Calculations on Sc2Mn2Ga2C (#12) with r²SCAN yield an elastic constant (C11) of 157 GPa, an elastic constant (C12) of 56.1 GPa, an elastic constant (C13) of 42.0 GPa, an elastic constant (C22) of 165 GPa, an elastic constant (C23) of 74.6 GPa and an elastic constant (C33) of 168 GPa.
Calculations on Cu2Al (Cmcm) with r²SCAN yield an elastic constant (C44) of 29.9 GPa, an elastic constant (C55) of 91.9 GPa and an elastic constant (C66) of 86.4 GPa.
Calculations on BaSnS2 (#26) with r²SCAN+rVV10 yield a theoretical least direct gap with spin-orbit coupling of 0.99 eV. When BaSnS2 (monoclinic, P21/c) is measured, the band gap is 2.4 eV.
Calculations on LiAg3F4 (#31) with r²SCAN yield a distance to the next valence band of 0.00 eV.
With r²SCAN+U, we obtain for NiSb3(PO4)6 (R3) a bulk modulus of 72 GPa.
Calculations on RhSiTe (P21/c) with r²SCAN yield an energy above hull of 18 meV/atom, a cohesive energy of 4.68 eV/atom, a density of 7.43 g/cm³ and a formation energy with spin-orbit coupling of -0.545 eV/atom.
With r²SCAN, we obtain for ordered Ba0.5Ca0.5RhIn2 (#38) a states at the Fermi level per eV per atom of its element (Ba 5d) of 0.34, a states at the Fermi level per eV per atom of its element (Ca 3d) of 0.25, a states at the Fermi level per eV per atom of its element (Rh 4d) of 0.45, a states at the Fermi level per eV per atom of its element (In 5s) of 0.051 and a states at the Fermi level per eV per atom of its element (In 5p) of 0.42.
With r²SCAN+rVV10, we obtain for CaLaO2I (#11) an electron effective mass of 1.10 electron masses.
With r²SCAN, we obtain for Cu6GaO8Cl (Fm-3m) an electrons per atom (filled shells, Cl 3p) of 5.7, a band centre from the valence band top (filled shells, Cl 3p) of -2.54 eV, an electrons per atom (filled shells, O 2p) of 5.0 and a band centre from the valence band top (filled shells, O 2p) of -4.46 eV.
With r²SCAN+rVV10, we obtain for CsAgBrF (P63mc) an electrons per atom (filled shells, Cs 5p) of 5.9, a band centre from the valence band top (filled shells, Cs 5p) of -6.65 eV, an electrons per atom (filled shells, Ag 4d) of 9.9, a band centre from the valence band top (filled shells, Ag 4d) of -1.88 eV, an electrons per atom (filled shells, Br 4p) of 5.6 and a band centre from the valence band top (filled shells, Br 4p) of -2.46 eV.
With r²SCAN, we obtain for YMg2Ga9 (P4/mmm) an absorption of a small sphere in water (400 to 700 nm) of 6.0 μm²/μm³ and an absorption of a small sphere in water (700 to 1350 nm) of 1.5 μm²/μm³.
Calculations on RbAg(SeO4)2 (#12) with r²SCAN yield an energy above hull of 36 meV/atom, a cohesive energy of 3.38 eV/atom and a density of 4.22 g/cm³.